DFT results

* wurtzite AlN in P63mc, Ga on Al's site next to interstitial N, charge +2, spin 1/2, about C1 symmetry: DD-PBE0 on HSE06 geometries total spin population on the Al atoms 0.08 electrons, total spin population on the Ga atoms 0.00 electrons, total spin population on the N atoms 0.92 electrons
* α-alumina, La–Cu defect pair (La(Al)–Cu(i)), charge 0, spin 1/2, about C1 symmetry: PBEsol on HSE06 geometries (remark: this charge is never the stable one) total spin population on the Al atoms 0.21 electrons, total spin population on the Cu atoms 0.26 electrons, total spin population on the La atoms 0.09 electrons, total spin population on the O atoms 0.44 electrons